DFT results

We ran HSE06@PBE on neutral Oᵢ in tetragonal zirconium(IV) oxide (24-atom cell) and found that its calculated widest gap near the Fermi level is 5.410 eV and its calculated gap between filled and empty levels is 5.410 eV. When undoped ZrO2 (tetragonal, P42/nmc) is measured, the band gap is 5.8 eV.
We ran HSE06@PBE on neutral V_O (site 1 of 2) in SiO₂ (silicon(IV) oxide) (P6₃22) (36-atom cell) and found that its calculated widest gap near the Fermi level is 6.702 eV and its calculated gap between filled and empty levels is 6.702 eV. Experimentally, undoped SiO2 (phase not stated) has a band gap of 8.95 eV.